| formula | symmetry | theory | calculated band gap [eV] |
|---|---|---|---|
| tetragonal CoRuNi4Zn2C2 | I4/mmm, tetragonal | WC | 0.00 |